Simulation summary

formula  system  functional  remark  electromechanical coupling coefficient k_t² [%]
(B, Gd)-codoped w-AlN with B on 4.17% and Gd on 4.17% of cation sites  stress-free, one quasi-random Al44B2Gd2N48 cell  PBEsol  the same calculation in r2SCAN+rVV10 missed its lab check  7.4
w-Al0.75Sc0.25N with 6.25% Ge and 2.08% compensating vacancies on the cation sublattice  stress-free, one quasi-random Al32Sc12Ge3N48 cell  LDA  the same calculation in r2SCAN+rVV10 missed its lab check  18.1
(Be, Si)-codoped w-GaN with Be on 16.7% and Si on 16.7% of cation sites  stress-free, one quasi-random Ga32Be8Si8N48 cell  LDA  not checked against measurements  1.3
wurtzite ZnO with Cd on 25% of the cation sites  stress-free, one quasi-random Zn36Cd12O48 cell  HSE06  not checked against measurements  8.9
wurtzite Al0.67Sc0.33N with La on 16.7% of the cation sites  (0001) film at -1% biaxial strain, one quasi-random Al24Sc16La8N48 cell  PBEsol  the same calculation in r2SCAN+rVV10 missed its lab check  12.5
La-doped wurtzite AlN with La on 16.7% of cation sites  (0001) film at +1% biaxial strain, one quasi-random Al40La8N48 cell  LDA  the same calculation in r2SCAN+rVV10 missed its lab check  6.4
wurtzite GaN with 2.08% of the anions replaced by As  stress-free, Ga48N47As cell  LDA  not checked against measurements  1.5
(Mg, Sn)-codoped w-GaN with Mg on 4.17% and Sn on 4.17% of cation sites  stress-free, one quasi-random Ga44Mg2Sn2N48 cell  HSE06  not checked against measurements  2.0
wurtzite Zn0.67Mg0.33O:Li (8.33% of cation sites) with compensating O vacancies (4.17% of O sites)  stress-free, one quasi-random Zn28Mg16Li4O46 cell  LDA  not checked against measurements  14.4
wurtzite Al0.67Sc0.33N with 8.33% of the anions replaced by P  stress-free, one quasi-random Al32Sc16P4N44 cell  r2SCAN  the same calculation in r2SCAN+rVV10 missed its lab check  9.7
(Li, Y)-codoped w-ZnO with Li on 16.7% and Y on 16.7% of cation sites  stress-free, one quasi-random Zn32Li8Y8O48 cell  HSE06  not checked against measurements  12.4
Lu-doped wurtzite Al0.83Sc0.17N with Lu on 2.08% of cation sites  stress-free, one quasi-random Al39Sc8LuN48 cell  HSE06  the same calculation in r2SCAN+rVV10 missed its lab check  12.6
wurtzite AlN with Zn on 25% of the cation sites and Ge on 25% of the cation sites  stress-free, one quasi-random Al24Zn12Ge12N48 cell  r2SCAN  the same calculation in r2SCAN+rVV10 missed its lab check  2.3
La-doped wurtzite Ga0.75Sc0.25N with La on 8.33% of cation sites  stress-free, one quasi-random Ga32Sc12La4N48 cell  r2SCAN  not checked against measurements  9.3
wurtzite Al0.75Sc0.25N with 8.33% of the anions replaced by As  stress-free, one quasi-random Al36Sc12N44As4 cell  r2SCAN+rVV10  this method missed its lab check  13.3
(Zn, Zr)-codoped w-GaN with Zn on 8.33% and Zr on 8.33% of cation sites  stress-free, one quasi-random Ga40Zn4Zr4N48 cell  PBEsol  not checked against measurements  3.5
w-Al0.75Sc0.25N with 6.25% Hf and 2.08% compensating vacancies on the cation sublattice  stress-free, one quasi-random Al32Sc12Hf3N48 cell  HSE06  the same calculation in r2SCAN+rVV10 missed its lab check  21.4
(Mg, Si)-codoped w-AlN with Mg on 8.33% and Si on 8.33% of cation sites  (0001) film at -2% biaxial strain, one quasi-random Al40Mg4Si4N48 cell  PBEsol  the same calculation in r2SCAN+rVV10 missed its lab check  4.2
(Be, Ti)-codoped w-GaN with Be on 4.17% and Ti on 4.17% of cation sites  stress-free, one quasi-random Ga44Be2Ti2N48 cell  PBEsol  not checked against measurements  1.4
(Mg, Sn)-codoped w-GaN with Mg on 25% and Sn on 25% of cation sites  stress-free, one quasi-random Ga24Mg12Sn12N48 cell  PBEsol  not checked against measurements; the gap is narrow, which makes responses unsure  4.3
w-GaN with 6.25% Hf and 2.08% compensating vacancies on the cation sublattice  stress-free, one quasi-random Ga44Hf3N48 cell  HSE06  not checked against measurements  2.3
(Li, P)-codoped w-GaN with Li on 8.33% and P on 8.33% of cation sites  stress-free, one quasi-random Ga40Li4P4N48 cell  LDA  not checked against measurements; functionals disagree widely  0.7
(Ca, Ta)-codoped w-AlN with Ca on 16.7% and Ta on 8.33% of cation sites  stress-free, one quasi-random Al36Ca8Ta4N48 cell  PBEsol  the same calculation in r2SCAN+rVV10 missed its lab check  11.2
wurtzite ZnO  (0001) film at -1% biaxial strain  r2SCAN+rVV10  not checked against measurements  6.7
Hf,C-codoped wurtzite Al0.75Sc0.25N with 4.17% of the cation sites occupied by Hf and 4.17% of the anion sites by C  stress-free, one quasi-random Al34Sc12Hf2C2N46 cell  LDA  the same calculation in r2SCAN+rVV10 missed its lab check  23.4
wurtzite GaN with B on 4.17% of the cation sites  (0001) film at -2% biaxial strain, one quasi-random Ga46B2N48 cell  r2SCAN+rVV10  not checked against measurements  0.6
Be-doped wurtzite ZnO with Be on 25% of cation sites  (0001) film at -2% biaxial strain, one quasi-random Zn36Be12O48 cell  r2SCAN+rVV10  not checked against measurements; linear only in small strains  1.5
(Ca, Zr)-codoped w-GaN with Ca on 8.33% and Zr on 8.33% of cation sites  (0001) film at 0% biaxial strain, one quasi-random Ga40Ca4Zr4N48 cell  r2SCAN+rVV10  not checked against measurements  3.8
Ga-doped wurtzite AlN with Ga on 83.3% of cation sites  stress-free, one quasi-random Ga40Al8N48 cell  HSE06  the same calculation in r2SCAN+rVV10 missed its lab check  2.1
wurtzite AlN with Sc on 25% of the cation sites  (0001) film at -2% biaxial strain, one quasi-random Al36Sc12N48 cell  LDA  the same calculation in r2SCAN+rVV10 missed its lab check  10.3
w-AlN with 18.8% Hf and 6.25% compensating vacancies on the cation sublattice  stress-free, one quasi-random Al36Hf9N48 cell  HSE06  the same calculation in r2SCAN+rVV10 missed its lab check  21.5
wurtzite AlN with Ca on 12.5% of the cation sites and Ti on 12.5% of the cation sites  stress-free, one quasi-random Al36Ca6Ti6N48 cell  LDA  the same calculation in r2SCAN+rVV10 missed its lab check  11.5